the gas-phase dissociative ionization e⁻ + ZrCl3(NSi2H6) → ZrCl2(NSi2H6) + Cl⁺ + 2 e⁻ by PBE0-D3(BJ)//ωB97X-D3(BJ) (remark: not checked against measurements) -> thermochemical threshold Eth(0 K) 17.93 eV
gas-phase dissociative electron attachment e⁻ + iPrCpH → C8H11 (SMILES C[C](C)C1=CC=CC1) + H⁻, parent molecule: 1-isopropylcyclopentadiene by r2SCAN-D4//ωB97X-D3(BJ) (remark: not checked against measurements) -> thermochemical threshold Eth(0 K) 2.22 eV
gas-phase dissociative ionization e⁻ + ZnMe(StBu) → Zn(StBu) + CH3⁺ + 2 e⁻ by r2SCAN-D4//ωB97X-D3(BJ) (remark: not checked against measurements) -> thermochemical threshold Eth(0 K) 13.05 eV
gas-phase dissociative ionization e⁻ + HiPr-amd → (CH3)2CHNHC(CH3)NC(CH3)2 + H⁺ + 2 e⁻, parent molecule: N,N'-diisopropylacetamidine by B2GP-PLYP-D3(BJ)//ωB97X-D3(BJ) (remark: this method's mean absolute error is over its lab check's limit) -> thermochemical threshold Eth(0 K) 17.28 eV
gas-phase dissociative ionization e⁻ + GeH3Et → GeH2Et⁺ + H + 2 e⁻ by r2SCAN-D4//ωB97X-D3(BJ) (remark: not checked against measurements) -> thermochemical threshold Eth(0 K) 10.78 eV
I⁻ production by DEA to gas-phase RhI2 with RhI as the neutral fragment by CCSD(T)//ωB97X-D3(BJ) (remark: not checked against measurements; a ground state's spin is unsure) -> thermochemical threshold Eth(0 K) -0.95 eV
the gas-phase dissociative ionization e⁻ + TeCl → Te⁺ + Cl + 2 e⁻ by B2GP-PLYP-D3(BJ)//ωB97X-D3(BJ) (remark: not checked against measurements) -> thermochemical threshold Eth(0 K) 11.46 eV
the gas-phase ion-pair formation e⁻ + CClI2 → CI2⁺ + Cl⁻ + e⁻ by B2GP-PLYP-D3(BJ)//ωB97X-D3(BJ) (remark: not checked against measurements) -> thermochemical threshold Eth(0 K) 7.61 eV
gas-phase dissociative electron attachment e⁻ + Mg(NMe2)(OH) → Mg(OH) + NMe2⁻ by ωB97M-V//ωB97X-D3(BJ) (remark: not checked against measurements) -> thermochemical threshold Eth(0 K) 2.43 eV
e + SiH2(OH) → H + SiH(OH)+ + 2e (dissociative ionization, gas phase) by r2SCAN-D4//ωB97X-D3(BJ) (remark: not checked against measurements) -> thermochemical threshold Eth(0 K) 11.08 eV
gas-phase ion-pair formation e⁻ + MoF5(NHtBu) → MoF5⁻ + NHtBu⁺ (rearranged) + e⁻ by r2SCAN-D4//ωB97X-D3(BJ) (remark: not checked against measurements) -> thermochemical threshold Eth(0 K) 4.53 eV
dissociative (e,2e) ionization of gas-phase Al(NCO)3 to NCO⁺ and neutral Al(NCO)2 by ωB97M-V//ωB97X-D3(BJ) (remark: not checked against measurements) -> thermochemical threshold Eth(0 K) 17.06 eV
gas-phase dissociative electron attachment e⁻ + Ti(MeCp)F3 → Ti(MeCp)F2⁻ + F by r2SCAN-D4//ωB97X-D3(BJ) (remark: not checked against measurements; a ground state's spin is unsure) -> thermochemical threshold Eth(0 K) 5.14 eV
the gas-phase dissociative electron attachment e⁻ + ZnEt2(thf) → ZnEt(thf) + C2H5⁻, thf: tetrahydrofuran by PBE0-D3(BJ)//ωB97X-D3(BJ) (remark: not checked against measurements) -> thermochemical threshold Eth(0 K) 3.15 eV
the gas-phase dissociative electron attachment e⁻ + ZnEt(OMe) → Zn(OMe)⁻ + C2H5 by PBE0-D3(BJ)//ωB97X-D3(BJ) (remark: not checked against measurements) -> thermochemical threshold Eth(0 K) 1.21 eV
gas-phase dissociative ionization e⁻ + InH(OEt) → InH⁺ + OEt + 2 e⁻ by CCSD(T)//ωB97X-D3(BJ) (remark: not checked against measurements; a structure keeps a stray imaginary mode) -> thermochemical threshold Eth(0 K) 9.87 eV
the gas-phase dissociative ionization e⁻ + PMe2(OSiMe3) → PMe2 + OSiMe3⁺ (rearranged) + 2 e⁻ by ωB97M-V//ωB97X-D3(BJ) (remark: not checked against measurements) -> thermochemical threshold Eth(0 K) 10.28 eV
gas-phase dissociative electron attachment e⁻ + GaMe(NH3) → Ga(NH3)⁻ (as loosely held pieces) + CH3 by B2GP-PLYP-D3(BJ)//ωB97X-D3(BJ) (remark: not checked against measurements) -> thermochemical threshold Eth(0 K) 2.57 eV
gas-phase ion-pair dissociation e⁻ + TaF5(NH3) → TaF4(NH3)⁺ + F⁻ + e⁻ by B2GP-PLYP-D3(BJ)//ωB97X-D3(BJ) (remark: not checked against measurements) -> thermochemical threshold Eth(0 K) 9.40 eV
gas-phase ion-pair formation e⁻ + PhCN → C7H4N⁺ (SMILES N#Cc1[c]cccc1) + H⁻ + e⁻, parent molecule: benzonitrile by CCSD(T)//ωB97X-D3(BJ) (remark: not checked against measurements) -> thermochemical threshold Eth(0 K) 13.19 eV
the gas-phase dissociative ionization e⁻ + Nb(SH)4 → Nb(SH)3⁺ + SH + 2 e⁻ by PBE0-D3(BJ)//ωB97X-D3(BJ) (remark: not checked against measurements) -> thermochemical threshold Eth(0 K) 10.85 eV
gas-phase DEA reaction SiHClBrI + e⁻ → SiHClI⁻ + Br by PBE0-D3(BJ)//ωB97X-D3(BJ) (remark: not checked against measurements) -> thermochemical threshold Eth(0 K) 1.31 eV
gas-phase dissociative electron attachment e⁻ + Mg(NH2)(NEtMe) → Mg(NH2)⁻ + NEtMe by B2GP-PLYP-D3(BJ)//ωB97X-D3(BJ) (remark: not checked against measurements) -> thermochemical threshold Eth(0 K) 2.00 eV
gas-phase dissociative ionization e⁻ + TiCp(OH)2 → TiCp(OH)⁺ + OH + 2 e⁻ by PBE0-D3(BJ)//ωB97X-D3(BJ) (remark: not checked against measurements) -> thermochemical threshold Eth(0 K) 10.80 eV
fragmentation of a free RhH molecule into Rh⁺ + H⁻ by inelastic electron scattering by r2SCAN-D4//ωB97X-D3(BJ) (remark: not checked against measurements; an atom's spin-orbit lowering may be too small) -> thermochemical threshold Eth(0 K) 9.97 eV
gas-phase dissociative ionization e⁻ + MoCl2(PMe3)2 → MoCl2(PMe3)⁺ + PMe3 + 2 e⁻ by PBE0-D3(BJ)//ωB97X-D3(BJ) (remark: not checked against measurements; a ground state's spin is unsure) -> thermochemical threshold Eth(0 K) 8.35 eV
the gas-phase ion-pair formation e⁻ + GeCl2(PH3) → GeCl(PH3)⁺ + Cl⁻ + e⁻ by r2SCAN-D4//ωB97X-D3(BJ) (remark: not checked against measurements) -> thermochemical threshold Eth(0 K) 7.04 eV
the gas-phase dissociative ionization e⁻ + AsH2(SiH3) → AsH(SiH3) + H⁺ + 2 e⁻ by PBE0-D3(BJ)//ωB97X-D3(BJ) (remark: not checked against measurements) -> thermochemical threshold Eth(0 K) 16.65 eV
gas-phase dissociative electron attachment e⁻ + TiCl3(NHMe) → TiCl3⁻ + NHMe by ωB97M-V//ωB97X-D3(BJ) (remark: not checked against measurements; unsure, as CCSD(T) disagrees) -> thermochemical threshold Eth(0 K) 0.87 eV
gas-phase dissociative electron attachment e⁻ + ZnMe2 → ZnMe⁻ + CH3 by r2SCAN-D4//ωB97X-D3(BJ) (remark: not checked against measurements) -> thermochemical threshold Eth(0 K) 2.21 eV
gas-phase EI fragmentation pathway RuO2H + e⁻ → Ru(O)H + O⁺ + 2e⁻ by ωB97M-V//ωB97X-D3(BJ) (remark: not checked against measurements) -> thermochemical threshold Eth(0 K) 18.66 eV
formation of the CHF2⁺/CF3CHF⁻ ion pair in electron collisions with free CF3CHFCHF2 molecules, parent molecule: 1,1,1,2,3,3-hexafluoropropane by CCSD(T)//ωB97X-D3(BJ) (remark: not checked against measurements) -> thermochemical threshold Eth(0 K) 11.14 eV